DFT results

a free-standing (101) film of 5 cation layers cut from tetragonal (P42/nmc) ZrO2 (indexed on a 3.6 × 3.6 × 5.2 Å cell, with 1 HCl taken up on each face per 45 Å² cell) was studied in PBEsol on r2SCAN+rVV10 geometries (remark: not checked against measurements), where its surface energy σ (mean of both faces, relative to the crystal and free HCl at 0 K) equals 0.54 J m-2, its relative energy (references: bulk monoclinic P21/c and free HCl, 0 K) equals 230.7 meV per cation, its E(parent bulk) − E(monoclinic P21/c bulk) equals 78.7 meV per cation and its ΔE_ads per HCl vs. the bare slab (exothermic if negative) equals -1.860 eV.
Within r2SCAN ΔSCF on r2SCAN+rVV10 geometries, a C atom (bonded to H and 2 C; one of 3 alike) of intact adsorbed MgCp2 on monoclinic HfO2(-111) hydroxylated to 2.3 bridged and 2.3 terminal OH groups/nm² (0.76 nm⁻² coverage) (remark: its lab check passed, but had no case like this; partly dissociated, with a bond stretched by over 18%) is found to have a binding energy Eb of the carbon 1s level with respect to the vacuum level of the surface without adsorbates (calibrated to one measured line) of 288.26 eV.